AlB2N2P (I-4m2) by DFT (LDA) → hole mass (harmonic mean over directions) 0.398 m_e, shear modulus (Hill average) 174.1 GPa, Young's modulus (Hill average) 414.2 GPa, elastic constant C11 489.8 GPa, elastic constant C12 29.18 GPa
PbZnCd2Se2Te2 (Cm, no. 8) by DFT-PBEsol → hole mass (harmonic mean over directions) 0.435 m_e, shear modulus (Hill average) 12.90 GPa, Young's modulus (Hill average) 34.64 GPa, highest zone-centre vibration of the computed cell 207.9 cm⁻¹, energy of mixing from PbCd3Se2Te2 and PbZn3Se2Te2 in the Cm structure -8.524 meV/atom, Poisson's ratio (Hill average) 0.343
BaCa2Sb2 (P-3m1, no. 164) by DFT-r2SCAN → hole mass (harmonic mean over directions) 0.574 m_e
InGa3S4Te2 (P1) by DFT-PBEsol → hole mass (harmonic mean over directions) 0.453 m_e, shear modulus (Hill average) 16.44 GPa, Young's modulus (Hill average) 41.02 GPa, highest zone-centre vibration of the computed cell 371.4 cm⁻¹, energy of mixing from Ga2S2Te and In2S2Te in the Cc structure -3.688 meV/atom, Poisson's ratio (Hill average) 0.248
Be3CdZn3S7 (R3m, no. 160) by DFT-PBEsol → hole mass (harmonic mean over directions) 0.747 m_e, shear modulus (Hill average) 37.40 GPa, Young's modulus (Hill average) 97.16 GPa, elastic constant C11 129.9 GPa, elastic constant C12 51.13 GPa
GeSbO2I (I4mm, no. 107) by WC → hole mass (harmonic mean over directions) 0.635 m_e
Be2F3I (Cm) by r²SCAN+D3(BJ) (remark: doubtful) → hole mass (harmonic mean over directions) 2.914 m_e
Li3Zr3Pd2PtGa3 (Imm2, no. 44) by optB88-vdW (remark: doubtful) → hole mass (harmonic mean over directions) 0.845 m_e
SrTiF6 (Fm-3m) by DFT-PBEsol (remark: doubtful) → hole mass (harmonic mean over directions) 6.196 m_e
CaPbF6 (R-3, no. 148) by DFT-r2SCAN (remark: doubtful) → hole mass (harmonic mean over directions) 8.634 m_e
HfSe2BrCl (P1, no. 1) by HSE06+D3(BJ) → hole mass (harmonic mean over directions) 1.552 m_e, highest zone-centre vibration of the computed cell 329.4 cm⁻¹, energy of mixing from HfSe2Cl2 and HfSe2Br2 in the P-1 structure 5.046 meV/atom
AlGa2SbO7 (Cm, no. 8) by DFT-r2SCAN → hole mass (harmonic mean over directions) 3.541 m_e
InPSSe3 (P1) by r²SCAN-L → hole mass (harmonic mean over directions) 0.784 m_e
Sr2NF (Fd-3m) by DFT-HSE06 (remark: doubtful) → hole mass (harmonic mean over directions) 5.207 m_e
ordered MgCl1.5Br0.5 (Pmm2, no. 25) by MGGAC (remark: doubtful) → hole mass (harmonic mean over directions) 1.927 m_e
Ag2TiCl6 (R-3, no. 148) by DFT-PBEsol (remark: doubtful) → hole mass (harmonic mean over directions) 1.766 m_e
MgZnGeSe3S (P1, no. 1) by DFT-PBEsol → hole mass (harmonic mean over directions) 0.382 m_e, shear modulus (Hill average) 20.73 GPa, Young's modulus (Hill average) 52.63 GPa, highest zone-centre vibration of the computed cell 353.9 cm⁻¹, energy of mixing from MgZnGeS4 and MgZnGeSe4 in the I-4 structure 2.645 meV/atom, Poisson's ratio (Hill average) 0.269
Zn6S4SeTe (P3m1, no. 156) by DFT-r2SCAN → hole mass (harmonic mean over directions) 0.325 m_e
Y2InBiO7 (Ama2) by DFT-r2SCAN (remark: doubtful) → hole mass (harmonic mean over directions) 2.036 m_e
RbNbS2 (P-6m2, no. 187) by MGGAC → hole mass (harmonic mean over directions) 0.534 m_e
Te2O2I7F (P1, no. 1) by DFT (LDA) (remark: doubtful) → hole mass (harmonic mean over directions) 0.961 m_e
Cs2SrMg2S4 (C2/m) by DFT-r2SCAN (remark: doubtful) → hole mass (harmonic mean over directions) 1.135 m_e
BaSrCdTeO6 (Cm, no. 8) by mBEEF (remark: doubtful) → hole mass (harmonic mean over directions) 2.239 m_e
Cs2ZrBrCl5 (Cm, no. 8) by DFT-PBEsol (remark: doubtful) → hole mass (harmonic mean over directions) 2.371 m_e
CaAl2Se4 (I422) by DFT-PBEsol (remark: doubtful) → hole mass (harmonic mean over directions) 0.614 m_e
RbNaSe (P4/nmm, no. 129) by DFT-r2SCAN → hole mass (harmonic mean over directions) 1.259 m_e
Ba4Zr3O10 (I4/mmm) by DFT-r2SCAN (remark: doubtful) → hole mass (harmonic mean over directions) 1.490 m_e
AgCuMgSiTe4 (I-4, no. 82) by DFT-PBEsol → hole mass (harmonic mean over directions) 0.208 m_e
CaZnSi2N4 (I-4) by WC (remark: doubtful) → hole mass (harmonic mean over directions) 3.056 m_e
KLiZrF6 (P312, no. 149) by DFT-r2SCAN (remark: doubtful) → hole mass (harmonic mean over directions) 7.521 m_e
LaScAg2F8 (I4/mmm, no. 139) by MS1 (remark: doubtful) → hole mass (harmonic mean over directions) 8.843 m_e
BaCa3BiTe2Br (Immm, no. 71) by DFT-PBEsol → hole mass (harmonic mean over directions) 0.225 m_e, shear modulus (Hill average) 19.32 GPa, Young's modulus (Hill average) 48.29 GPa, highest zone-centre vibration of the computed cell 174.5 cm⁻¹, energy of mixing from Ba4BiTe2Br and Ca4BiTe2Br in the I4/mmm structure 39.41 meV/atom, Poisson's ratio (Hill average) 0.249